DFT results

* Ca2CdSe3 (Immm, no. 71): SevenNet-l3i5 (machine-learned potential) mean atomic volume 27.1 Å^3/atom
* Hf3Ti2SSe9 (P3m1): rVV10 bulk modulus B 36 GPa
* Ti6CuRu2Zn3 (Cmmm, no. 65): PET-OMat-S (machine-learned potential) G_VRH 48.72 GPa, Young's modulus (Voigt–Reuss–Hill average) 130.8 GPa, ω_max(Γ) of the simulation cell 277.3 cm⁻¹, alloy formation enthalpy from the P4/mmm parent compounds Ti2RuZn and Ti2CuZn -2.156 meV per atom, ν_VRH 0.342, longitudinal sound velocity vl (polycrystalline) 5.440 km s⁻¹
* calcite-type nitrate of soda: DFT (PBEsol) formation energy -1.05 eV/atom [experiment: formation enthalpy = -467.85 kJ/mol (298 K)]
* LaHfSbO6 (P312, no. 149): TASK calculated smallest direct gap 5.063 eV
* Ag2InBS4 (I-4, no. 82), (001)-plane biaxial strain: +1%: DFT (PBEsol) E_strain 0.848 meV per atom, average in-plane stress (tensile positive) 0.687 GPa
* B5P2As2Sb (R3m): DFT (r2SCAN) formation energy -0.08 eV/atom
* Co2Cu5Ni (P2/m, no. 10): DFT (r2SCAN) alloy formation enthalpy from the R-3m parent compounds CoNi3 and CoCu3 19.00 meV per atom, ν_VRH 0.328, longitudinal sound velocity vl (polycrystalline) 5.453 km s⁻¹, S-wave velocity of the polycrystalline material 2.758 km s⁻¹, Debye characteristic temperature from elastic data 411.5 K
* ordered Sn0.5Ge0.5 (P3m1, no. 156): MACE-MPA-0 (machine-learned potential) mean atomic volume 28.9 Å^3/atom
* Ca2Pb3O8 (C2/m, no. 12), under an applied pressure of 15 GPa: vdW-DF-C09 mean atomic volume 13.7 Å^3/atom
* BeZn2CdTe4 (P-42m): DFT (r2SCAN) total (electronic + ionic) dielectric constant 10.2
* AuInI4 (I-4, no. 82), at the lattice parameters of AgInI4: PBEsol+D3 calculated energy band gap 1.25 eV
* CsLaS2 (P63/mmc, no. 194): DFT (PBEsol) (remark: without LO-TO splitting) highest-frequency Γ mode without LO–TO splitting 262 cm⁻¹
* cadmium tin diphosphide chalcopyrite, +4.5% [110]/[001] shear strain: MACE-MPA-0 (machine-learned potential) (remark: without LO-TO splitting) highest-frequency Γ mode without LO–TO splitting 315 cm⁻¹
* KInSi (P-6m2, no. 187): GAM mean atomic volume 32.8 Å^3/atom
* Pd2CuSn4 (R-3m, no. 166), (10-10)-plane biaxial strain: +1.6%: DFT (r2SCAN) (remark: without LO-TO splitting) highest-frequency Γ mode without LO–TO splitting 199 cm⁻¹